We ran r2SCAN+rVV10 on fluorite-type CoSi<sub>2</sub> (space group Fm-3m, cubic) and found that its DOS near E<sub>F</sub> (about ±0.4 eV) is 0.297 states/eV per atom.
We ran LDA on Ti<sub>5</sub>Ir<sub>3</sub> (space group P4/mmm, tetragonal) and found that its DOS near E<sub>F</sub> (about ±0.4 eV) is 0.785 states/eV per atom.
We ran r²SCAN on neutral Pd on the As site (4-fold site) in Sr<sub>2</sub>Pd<sub>4</sub>PAs<sub>3</sub> (space group P-4m2, tetragonal) (periodic cell with 40 atoms) and found that its DOS near E<sub>F</sub> (about ±0.4 eV) is 0.507 states/eV per atom.
When a neutral Si vacancy in Mg<sub>2</sub>Si (space group P4/nmm, tetragonal) (periodic cell with 24 atoms) is calculated with vdW-DF (remark: doubtful), the DOS near E<sub>F</sub> (about ±0.4 eV) is 0.256 states/eV per atom.
We ran OFR2 on SrRh<sub>2</sub>SiGe (space group Cmme, orthorhombic) and found that its DOS near E<sub>F</sub> (about ±0.4 eV) is 0.517 states/eV per atom.
When Sr<sub>4</sub>GaSi<sub>3</sub> (space group Pmm2, orthorhombic) is calculated with r²SCAN (remark: doubtful: the average over energy may be far from the value at the Fermi level itself, and can even change the other way), the DOS near E<sub>F</sub> (about ±0.4 eV) is 0.326 states/eV per atom.
We ran PBEsol on Hg2Mg2S3Te (space group P4mm) and found that its DOS near E<sub>F</sub> (about ±0.4 eV) is 0.163 states/eV per atom.
We ran MS-B86bl on SrTaIr<sub>2</sub>Al (space group I-4m2, tetragonal) and found that its DOS near E<sub>F</sub> (about ±0.4 eV) is 0.704 states/eV per atom.
When TiMoPd<sub>6</sub> (space group Pmm2, orthorhombic) is calculated with HISS, the DOS near E<sub>F</sub> (about ±0.4 eV) is 0.457 states/eV per atom.
We ran r²SCAN on a neutral Zn vacancy in Zn<sub>2</sub>Ga (space group I4/mmm, tetragonal) (periodic cell with 27 atoms) (remark: doubtful) and found that its DOS near E<sub>F</sub> (about ±0.4 eV) is 0.252 states/eV per atom.
When Pt incorporated on the Pd sublattice (next to 10 Cu and 2 Pd) in Pd<sub>5</sub>Cu<sub>7</sub> (space group C2/m, monoclinic) (doped with 6.67% platinum) is calculated with r2SCAN+D3(BJ), the DOS near E<sub>F</sub> (about ±0.4 eV) is 0.470 states/eV per atom.
We ran r²SCAN on Fe incorporated on the Ir sublattice in IrGe<sub>4</sub> (space group P3<sub>1</sub>21, trigonal) (1 in every 6 substituted) and found that its DOS near E<sub>F</sub> (about ±0.4 eV) is 0.233 states/eV per atom.